Computed values

Formula  System  Functional  Remark  Result
a-In–Ga–Zn–O with cation ratio In:Ga:Zn = 3:1:1  In atom (bonded to 6 O; 3.38 Å from the defect) at interstitial H (charge -1; as H on metal; nearest metals Ga at 1.7 Å, In at 1.8 Å, Zn at 2.7 Å, In at 3.2 Å and In at 3.3 Å)  r2SCAN  not checked against measurements; a learned potential made the glass; usually not the lowest form at this charge; without the cell's charged background, about 0.2 eV higher per unit of positive charge; with the core hole its sign may differ  In 1s binding energy shift in the initial-state approximation, relative to the In mean in the pristine film 0.15 eV; initial-state In 1s core-level binding energy shift relative to the same atom in the defect-free structure -0.07 eV
amorphous InGaZnO4 generated with a cooling rate of 3 K/ps  In atom (bonded to 6 O; 3.93 Å from the defect) at an O vacancy holding one H (charge +1; as H on metal; the missing O was bonded to 1 Ga and 2 Zn; nearest metals Ga at 1.5 Å, Zn at 2.0 Å, Zn at 2.6 Å, Ga at 2.9 Å and Ga at 2.9 Å)  r2SCAN  not checked against measurements; a learned potential made the glass; includes a lasting rearrangement of the glass; without the cell's charged background, about 0.2 eV higher per unit of positive charge; with the core hole its sign may differ  In 1s binding energy shift in the initial-state approximation, relative to the In mean in the pristine film -0.28 eV; initial-state In 1s core-level binding energy shift relative to the same atom in the defect-free structure -0.02 eV
amorphous In-Ga-Zn oxide (In:Ga:Zn = 1:4:1)  In atom (bonded to 6 O; 2.58 Å from the defect) at an O vacancy holding two H (charge +2; as one H on metal and a hydroxyl; the missing O was bonded to 1 In and 2 Ga; nearest metals Ga at 1.6 Å, Ga at 2.0 Å, In at 2.6 Å, Ga at 3.2 Å and Ga at 3.3 Å)  r2SCAN  not checked against measurements; a learned potential made the glass; without the cell's charged background, about 0.2 eV higher per unit of positive charge; with the core hole its sign may differ  In 1s binding energy shift in the initial-state approximation, relative to the In mean in the pristine film -0.33 eV; initial-state In 1s core-level binding energy shift relative to the same atom in the defect-free structure -0.05 eV
amorphous In-Ga-Zn oxide (In:Ga:Zn = 5:1:3)  In atom (with a share of the trapped electrons; neighbours O at 2.14, 2.18 and 2.20 Å; nearest metal In at 2.84 Å; 4.04 Å from the defect) at interstitial H (charge -1; as a hydroxyl; nearest metals Zn at 2.5 Å, Zn at 2.6 Å, Zn at 2.6 Å, In at 2.9 Å and In at 2.9 Å)  r2SCAN  not checked against measurements; a learned potential made the glass; metals trap two of the electrons, and in HSE06 such forms are almost never as stable as charge +1; includes a lasting rearrangement of the glass; without the cell's charged background, about 0.2 eV higher per unit of positive charge; with the core hole its sign may differ  In 1s binding energy shift in the initial-state approximation, relative to the In mean in the pristine film 0.60 eV; initial-state In 1s core-level binding energy shift relative to the same atom in the defect-free structure 0.45 eV
a-In-Ga-O (cation ratio In:Ga = 1:1)  In atom (bonded to 6 O; 4.00 Å from the defect) at interstitial H (charge +1; as a hydroxyl; nearest metals In at 2.7 Å, Ga at 2.7 Å, In at 2.7 Å, Ga at 2.8 Å and In at 2.9 Å)  r2SCAN  not checked against measurements; a learned potential made the glass; includes a lasting rearrangement of the glass; without the cell's charged background, about 0.2 eV higher per unit of positive charge; with the core hole its sign may differ  In 1s binding energy shift in the initial-state approximation, relative to the In mean in the pristine film 0.47 eV; initial-state In 1s core-level binding energy shift relative to the same atom in the defect-free structure 0.16 eV
a-In–Ga–Zn–O with cation ratio In:Ga:Zn = 4:1:1  In atom (neighbours O at 2.07, 2.09, 2.18 and 2.31 Å; H at 1.91 Å; nearest metal In at 3.33 Å; 1.91 Å from the defect) at interstitial H (charge -1; as H on metal; nearest metals In at 1.9 Å, In at 2.0 Å, Ga at 2.8 Å, In at 3.0 Å and In at 3.1 Å)  r2SCAN  not checked against measurements; a learned potential made the glass; usually not the lowest form at this charge; without the cell's charged background, about 0.2 eV higher per unit of positive charge; with the core hole its sign may differ  In 1s binding energy shift in the initial-state approximation, relative to the In mean in the pristine film -0.06 eV; initial-state In 1s core-level binding energy shift relative to the same atom in the defect-free structure -0.28 eV
a-In-Zn-O (cation ratio In:Zn = 2:1)  In atom (bonded to 5 O; to 6 O without the defect; 2.10 Å from the defect) at an O vacancy holding one H (charge -1; as H on metal; the missing O was bonded to 3 In; nearest metals In at 1.5 Å, In at 2.1 Å, In at 2.4 Å, Zn at 2.4 Å and In at 3.6 Å)  r2SCAN  not checked against measurements; a learned potential made the glass; it may ionize in a larger cell; metals trap two of the electrons, and in HSE06 such forms are almost never as stable as charge +1; includes a lasting rearrangement of the glass; without the cell's charged background, about 0.2 eV higher per unit of positive charge; with the core hole its sign may differ  In 1s binding energy shift in the initial-state approximation, relative to the In mean in the pristine film 0.28 eV; initial-state In 1s core-level binding energy shift relative to the same atom in the defect-free structure 0.41 eV
amorphous In2O3 (a-In2O3)  In atom (bonded to 5 O; 3.96 Å from the defect) (the higher in shift of 2 such) at an O vacancy (charge 0; the missing O was bonded to 3 In; nearest metals In at 1.9 Å, In at 2.4 Å, In at 3.1 Å, In at 3.7 Å and In at 3.8 Å)  r2SCAN  not checked against measurements; a learned potential made the glass; the structure isn't a minimum in HSE06; it may ionize in a larger cell; includes a lasting rearrangement of the glass; with the core hole its sign may differ  In 1s binding energy shift in the initial-state approximation, relative to the In mean in the pristine film 0.33 eV; initial-state In 1s core-level binding energy shift relative to the same atom in the defect-free structure 0.08 eV
amorphous In-Ga-Zn oxide (In:Ga:Zn = 3:1:2)  In atom (bonded to 5 O; to 6 O without the defect; 3.21 Å from the defect) at interstitial H (charge -1; as a hydroxyl; nearest metals In at 2.3 Å, In at 2.4 Å, In at 2.4 Å, In at 2.8 Å and In at 2.9 Å)  r2SCAN  not checked against measurements; a learned potential made the glass; it may ionize in a larger cell; metals trap two of the electrons, and in HSE06 such forms are almost never as stable as charge +1; without the cell's charged background, about 0.2 eV higher per unit of positive charge; with the core hole its sign may differ  In 1s binding energy shift in the initial-state approximation, relative to the In mean in the pristine film -0.36 eV; initial-state In 1s core-level binding energy shift relative to the same atom in the defect-free structure 0.03 eV
amorphous In-Ga-Zn oxide (In:Ga:Zn = 4:2:3)  In atom (bonded to 5 O; 3.81 Å from the defect) at an O vacancy (charge 0; the missing O was bonded to 3 In and 1 Zn; nearest metals In at 1.8 Å, Zn at 1.8 Å, In at 2.5 Å, In at 3.1 Å and Zn at 3.6 Å)  r2SCAN  not checked against measurements; a learned potential made the glass; with the core hole its sign may differ  In 1s binding energy shift in the initial-state approximation, relative to the In mean in the pristine film 0.28 eV; initial-state In 1s core-level binding energy shift relative to the same atom in the defect-free structure 0.04 eV
amorphous In-Ga-Zn oxide (In:Ga:Zn = 2:1:1)  In atom (bonded to 5 O; to 6 O without the defect; 2.46 Å from the defect) at an O vacancy holding one H (charge -1; as H on metal; the missing O was bonded to 2 In and 2 Zn; nearest metals Zn at 1.5 Å, Zn at 2.1 Å, In at 2.5 Å, In at 2.5 Å and In at 2.9 Å)  r2SCAN  not checked against measurements; a learned potential made the glass; it may ionize in a larger cell; metals trap two of the electrons, and in HSE06 such forms are almost never as stable as charge +1; includes a lasting rearrangement of the glass; without the cell's charged background, about 0.2 eV higher per unit of positive charge; with the core hole its sign may differ  In 1s binding energy shift in the initial-state approximation, relative to the In mean in the pristine film 0.19 eV; initial-state In 1s core-level binding energy shift relative to the same atom in the defect-free structure 0.27 eV
amorphous In-Ga-Zn oxide (In:Ga:Zn = 5:1:6)  In atom (bonded to 5 O; 3.53 Å from the defect) at an O vacancy holding one H (charge -1; as H on metal; the missing O was bonded to 2 In and 2 Zn; nearest metals Zn at 1.8 Å, In at 2.0 Å, Zn at 2.3 Å, In at 2.7 Å and In at 3.7 Å)  r2SCAN  not checked against measurements; a learned potential made the glass; it may ionize in a larger cell; metals trap two of the electrons, and in HSE06 such forms are almost never as stable as charge +1; without the cell's charged background, about 0.2 eV higher per unit of positive charge; with the core hole its sign may differ  In 1s binding energy shift in the initial-state approximation, relative to the In mean in the pristine film 0.12 eV; initial-state In 1s core-level binding energy shift relative to the same atom in the defect-free structure 0.15 eV
a-In–Ga–Zn–O with cation ratio In:Ga:Zn = 2:2:1  In atom (bonded to 5 O; 3.11 Å from the defect) at interstitial H (charge -1; as H on metal; nearest metals Ga at 1.6 Å, In at 2.7 Å, Zn at 2.8 Å, In at 3.1 Å and Ga at 3.5 Å)  r2SCAN  not checked against measurements; a learned potential made the glass; usually not the lowest form at this charge; includes a lasting rearrangement of the glass; without the cell's charged background, about 0.2 eV higher per unit of positive charge; with the core hole its sign may differ  In 1s binding energy shift in the initial-state approximation, relative to the In mean in the pristine film 0.81 eV; initial-state In 1s core-level binding energy shift relative to the same atom in the defect-free structure 0.89 eV
amorphous In-Ga-Zn oxide (In:Ga:Zn = 1:3:2)  In atom (bonded to 6 O; 3.25 Å from the defect) at interstitial H (charge -1; as a hydroxyl; nearest metals Ga at 2.4 Å, Ga at 2.5 Å, Ga at 2.5 Å, Ga at 2.7 Å and In at 3.3 Å)  r2SCAN  not checked against measurements; a learned potential made the glass; it may ionize in a larger cell; metals trap two of the electrons, and in HSE06 such forms are almost never as stable as charge +1; without the cell's charged background, about 0.2 eV higher per unit of positive charge; with the core hole its sign may differ  In 1s binding energy shift in the initial-state approximation, relative to the In mean in the pristine film 0.21 eV; initial-state In 1s core-level binding energy shift relative to the same atom in the defect-free structure 0.01 eV
amorphous In-Ga oxide (In:Ga = 3:1)  In atom (neighbours O at 2.05, 2.13, 2.14, 2.25, 2.31 and 2.31 Å; nearest metal Ga at 3.14 Å), defect-free, quenched sample 1  r2SCAN  not checked against measurements; a learned potential made the glass  In 1s binding energy shift in the initial-state approximation, relative to the In mean in the pristine film 0.20 eV
a-In–Ga–Zn–O with cation ratio In:Ga:Zn = 2:3:1  In atom (bonded to 6 O; 3.57 Å from the defect) at an O vacancy holding one H (charge +1; as H on metal; the missing O was bonded to 1 In and 2 Ga; nearest metals Ga at 2.0 Å, In at 2.0 Å, Ga at 2.4 Å, Ga at 3.5 Å and Zn at 3.5 Å)  r2SCAN  not checked against measurements; a learned potential made the glass; without the cell's charged background, about 0.2 eV higher per unit of positive charge; with the core hole its sign may differ  In 1s binding energy shift in the initial-state approximation, relative to the In mean in the pristine film -0.12 eV; initial-state In 1s core-level binding energy shift relative to the same atom in the defect-free structure -0.06 eV